Simulation summary

low-density non-crystalline InGaZnO₄ (mass density 5.53 g/cm³), H atom (neighbours Ga at 1.67 Å (which has 3 O), Zn at 1.77 Å (3 O); nearest O at 2.67 and 2.73 Å) at an O vacancy holding one H (charge +1; as H on metal; the missing O was bonded to 2 In, 1 Ga and 1 Zn; nearest metals Ga at 1.7 Å, Zn at 2.0 Å, In at 2.6 Å, In at 2.9 Å and Ga at 3.2 Å) | LAK on r2SCAN geometries (remark: such values missed their lab check, which had only other elements; a learned potential made the glass) | quadrupole coupling C_Q of ²H 0.077 MHz | field-gradient asymmetry η 0.07